HfZrGe2O8 in I-4, N substituting for O (site 1 of 2), 1 in 16 by PBEsol (remark: doubtful) → highest spin moment of any atom 0.270 Bohr magnetons
TiMo in Cmmm, (010) surface, 11.7 Å film by PBE → surface energy γ 2.18 J m⁻²
HfTiZr2O8 in P-1, No. 2 by PET-OMat-S+D3(BJ) (machine-learned potential) → volume per atom 12.2 Å³ per atom
TiGaAl in I41md, No. 109, neutral titanium vacancy (V(Ti)) (next to 6 Al, 4 Ga and 2 Ti), supercell size: 24 atoms by PBEsol → avg. 1NN radial relaxation around the defect (+ outward, − inward) -0.033 angstrom, largest displacement magnitude among host-lattice atoms 0.094 angstrom